Q: What does DFT-PBEsol give for the band of the skeletal bend at N bonded to two C and Hf (mixed with the skeletal bend at Hf bonded to three N and two O; the 2nd highest in wavenumber of 3 such; 2 modes per cell) at the reacting site after the step O-H* + Hf(NEt2)4 → O-Hf(NEt2)3* + HNEt2 on Q³ α-cristobalite SiO₂(101) surface (4.9 SiOH nm⁻²) (A_cell = 1.6 nm²) (remark: not checked against measurements; the product may have lower forms; less sure, as it couples to atoms that were held; rough, from few k-points)?
A: The infrared intensity (per cell, summed over both in-plane directions) is 96 km/mol.